Computed values

| crystal | symmetry | method | remark | undoped Seebeck coefficient (a, 300 K) [μV/K] | undoped Seebeck coefficient (a, 600 K) [μV/K] | undoped Seebeck coefficient (a, 900 K) [μV/K] | undoped Seebeck coefficient (b, 300 K) [μV/K] | undoped Seebeck coefficient (b, 600 K) [μV/K] | undoped Seebeck coefficient (b, 900 K) [μV/K] |
|---|---|---|---|---|---|---|---|---|---|
| BaPbO3 | Imma | r2SCAN with spin–orbit coupling | The undoped crystal's own electrons and holes change the coefficient by 10 μV/K or more up to 10¹⁸ per cm³ at 300 K, up to 10²⁰ at 600 K and up to 10²⁰ at 900 K, and the second set's often at heavier doping and lower temperature too. Those values, of which some even have their sign reversed, hang on the gap, and on giving electrons and holes the same relaxation time. r2SCAN usually makes a gap too narrow. HSE06 gives these bands a gap of 0.49 eV | 112 | 17 | -31 | -400 | -126 | -94 |